the reaction AlH2I* → AlH2* + I* on Cu(111) by optB88-vdW//rev-vdW-DF2 (remark: the same calculation in rev-vdW-DF2 missed its lab check) -> reaction barrier measured from the adsorbed reactant 0.07 eV, E_TS − E(gas-phase reactant) -1.81 eV
IrO(CH2CHCHCH2)* → Ir(CH2CHCHCH2)* + O* on Ir(111) by rev-vdW-DF2 (remark: this method missed its lab check) -> reaction barrier measured from the adsorbed reactant 0.48 eV
reaction Ru(Me-amd)(CO)* → Ru(Me-amd)* + CO* on Ru(10-11), Me-amd: N,N'-dimethylacetamidinate by r2SCAN+rVV10//rev-vdW-DF2 (remark: the same calculation in rev-vdW-DF2 missed its lab check; close to its periodic image, so may depend on the cell's size) -> reaction barrier measured from the adsorbed reactant 0.58 eV
breakdown of CHCO already adsorbed on molybdenum (111) into CH* and CO* by r2SCAN+rVV10//rev-vdW-DF2 (remark: the same calculation in rev-vdW-DF2 missed its lab check) -> reaction barrier measured from the adsorbed reactant 0.55 eV
surface reaction chain-C6(ads) → CCCC(ads) + C2(ads) on the Si-terminated (110) surface of Mo3Si, chain-C6: a chain of bare carbon atoms by r2SCAN+rVV10//rev-vdW-DF2 (remark: the same calculation in rev-vdW-DF2 missed its lab check) -> reaction barrier measured from the adsorbed reactant 1.17 eV
Cl loss from MoOCl4* to give MoOCl3* and Cl* on the Si-terminated (112) facet of tetragonal-phase MoSi2 already carrying 12.1 O adatoms per nm², periodic surface cell of 1.24 square nanometres by RPBE//rev-vdW-DF2 (remark: the surface itself rearranges; an adsorbed state may be short-lived; it may split as it lands; the layer has a lower arrangement that the search missed; may include a further rebuilding of the surface; the top lies below the separated reactants or products) -> reaction barrier measured from the adsorbed reactant 0.13 eV
SiCl3(ads) → SiCl2(ads) + Cl(ads) on Si-terminated TaSi2(10-12) by r2SCAN+rVV10//rev-vdW-DF2 (remark: the same calculation in rev-vdW-DF2 missed its lab check) -> reaction barrier measured from the adsorbed reactant 0.30 eV
the reaction OH* → H* + O* on Al-terminated Al3Ta(110) by optB88-vdW//rev-vdW-DF2 (remark: the same calculation in rev-vdW-DF2 missed its lab check) -> reaction barrier measured from the adsorbed reactant 0.95 eV
HCO(a) → CH(a) + O(a) on CoAl(110)-Al/Co by r2SCAN+rVV10//rev-vdW-DF2 (remark: the same calculation in rev-vdW-DF2 missed its lab check; the slab's lower magnetic state isn't used) -> reaction barrier measured from the adsorbed reactant 0.51 eV
splitting of surface-bound SiHOC(CH3)(CHC(CH3)(O)) into acac* and SiH* on the Co/Si-terminated (100) facet of CoSi, acac: acetylacetonate by rev-vdW-DF2 (remark: this method missed its lab check; the barrier may be too low, as DFT didn't follow the whole path) -> reaction barrier measured from the adsorbed reactant 1.08 eV
reaction NiCp(NO)* → Ni(Cp)* + NO* on Ni/Si-terminated NiSi(010) (axes b < a < c) by rev-vdW-DF2 (remark: this method missed its lab check) -> reaction barrier measured from the adsorbed reactant 0.29 eV, E_TS − E(gas-phase reactant) -2.54 eV
reaction Cu(hfac)(vtms)* → Cu(hfac)* + vtms* on Al-terminated θ-CuAl2(001) precovered with 15.9 Al per nm², 1.83 nm² cell, hfac: hexafluoroacetylacetonate, vtms: vinyltrimethylsilane, SiC5H12 by RPBE//rev-vdW-DF2 (remark: the surface itself rearranges; a bond is so stretched that an adsorbate may be little more than its pieces; an adsorbed state may be short-lived; it may split as it lands; only an estimate, as no saddle converged; further bonds break past the saddle) -> reaction barrier measured from the adsorbed reactant 0.16 eV
the reaction CH3C(O)O* → CH2C(O)O* + H* on Rh(211) by optB88-vdW//rev-vdW-DF2 (remark: the same calculation in rev-vdW-DF2 missed its lab check) -> reaction barrier measured from the adsorbed reactant 1.16 eV
ScHCl2(a) → ScCl2(a) + H(a) on Al3Sc(111)-Al/Sc by r2SCAN+rVV10//rev-vdW-DF2 (remark: the same calculation in rev-vdW-DF2 missed its lab check) -> reaction barrier measured from the adsorbed reactant 0.21 eV
reaction SiBr* → Br* + Si* on Si-terminated C49-TiSi2(021) (axes a < c < b) by rev-vdW-DF2 (remark: this method missed its lab check) -> reaction barrier measured from the adsorbed reactant 0.55 eV
CH3CCH3(ads) → CH3CCH2(ads) + H(ads) on Al-terminated Al3Ti(110) by rev-vdW-DF2 (remark: this method missed its lab check) -> reaction barrier measured from the adsorbed reactant 1.22 eV
dissociation of adsorbed MoO2(NH3)Cl into adsorbed MoO2(NH3) and Cl on Mo/N-terminated β-Mo2N(001) by optB88-vdW//rev-vdW-DF2 (remark: the same calculation in rev-vdW-DF2 missed its lab check; the barrier may be too low, as DFT didn't follow the whole path) -> reaction barrier measured from the adsorbed reactant 0.44 eV
the reaction Al(N(CH3)2)(CH3)* → Al(CH3)* + N(CH3)2* on W(110) by optB88-vdW//rev-vdW-DF2 (remark: the same calculation in rev-vdW-DF2 missed its lab check) -> reaction barrier measured from the adsorbed reactant 0.32 eV
ligand-to-surface H transfer converting Ru(CH3CH(CH2)CH3)Cl3* to Ru(CH3C(CH2)CH3)Cl3* + H* on RuAl(100) (Al-terminated) by RPBE//rev-vdW-DF2 (remark: the barrier may be too low, as DFT didn't follow the whole path) -> reaction barrier measured from the adsorbed reactant 0.49 eV
the reaction CH3NH2* → CH2NH2* + H* on Si-terminated NbSi2(10-12) by rev-vdW-DF2 (remark: this method missed its lab check; the surface itself rearranges) -> reaction barrier measured from the adsorbed reactant 1.30 eV
reaction TaCpN(CO)* → TaCpN* + CO* on N-terminated ε-TaN(10-11) by RPBE//rev-vdW-DF2 -> reaction barrier measured from the adsorbed reactant 0.60 eV
reaction HMe-amd* → Me-amd* + H* on Ru/Si-terminated CsCl-type RuSi(110), HMe-amd: N,N'-dimethylacetamidine, Me-amd: N,N'-dimethylacetamidinate by RPBE//rev-vdW-DF2 -> reaction barrier measured from the adsorbed reactant 0.84 eV, E_TS − E(gas-phase reactant) 0.68 eV